DFT results

## Li2MgCrRe2B6P12 (Cm, #8)
DFT-r2SCAN results
heat of formation: -0.46 eV/atom

## Ga2SbAs (Pmn21)
r2SCANh results
heat of formation: -0.33 eV/atom

## BSCl (P63mc, #186)
r2SCAN+rVV10 results
heat of formation: -0.74 eV/atom

## CaBeSi (P63/mmc, #194)
DFT-r2SCAN results
heat of formation: -0.40 eV/atom

## InAlP2 (P-42c)
r2SCAN+rVV10 results
heat of formation: -0.54 eV/atom

## YSi3 (I4/mmm, #139)
DFT-r2SCAN results
heat of formation: -0.32 eV/atom

## Mg2HgIn2SnGe2P8 (P-4, #81)
DFT-r2SCAN results
heat of formation: -0.29 eV/atom

## Ho3MnNi4Sb4 (P-43m, #215)
DFT-r2SCAN results
heat of formation: -0.80 eV/atom

## Sr2La3Nb3O14 (C2, #5)
DFT-r2SCAN results
heat of formation: -3.37 eV/atom

## BiSnSe3 (P21/m, #11)
r2SCAN+rVV10 results
heat of formation: -0.38 eV/atom

## LaSc3Te6 (Cmc21)
DFT-HSE06 results
heat of formation: -1.54 eV/atom

## Na2PbNiO4 (C2/c, #15)
DFT-r2SCAN results
heat of formation: -1.36 eV/atom

## Zr3B4S (R-3m, #166)
DFT-r2SCAN results
heat of formation: -1.18 eV/atom

## Ba4CaSnNb2O12 (R-3m, #166)
DFT-r2SCAN results
heat of formation: -3.06 eV/atom

## NaBa4Be2Zr2B6O18ICl2 (P42nm, #102)
DFT-r2SCAN results
heat of formation: -2.92 eV/atom

## Hf3W2Si3B (P63/mcm, #193)
DFT-r2SCAN results
heat of formation: -0.68 eV/atom

## MgBe2S3 (Cmc21, #36)
DFT-HSE06 results
heat of formation: -1.29 eV/atom

## CaSc4B4ON2 (P-3m1, #164)
DFT-r2SCAN results
heat of formation: -1.61 eV/atom

## Ca2AgN (Cmcm)
DFT-PBEsol results
heat of formation: -0.66 eV/atom

## NiS (Fm-3m, #225)
DFT-r2SCAN results
heat of formation: -0.45 eV/atom
experiment: NiS (phase not stated): formation enthalpy = -20.4 kcal/mol, or -0.442 eV/atom (291 K, precipitated solid)

## Y2NiIr (Fm-3m)
DFT-r2SCAN results
heat of formation: -0.63 eV/atom

## ternary skutterudite Ge3Ir2Se3 (R-3)
DFT-r2SCAN results
heat of formation: -0.52 eV/atom

## CdSiAs2 (Pna21, #33)
HSEsol results
heat of formation: -0.19 eV/atom
experiment: CdSiAs2 (I-42d): formation enthalpy = -74.5 kJ/mol

## Na4Tl4Al6Si6O24BrF (P2, #3)
DFT-r2SCAN results
heat of formation: -2.76 eV/atom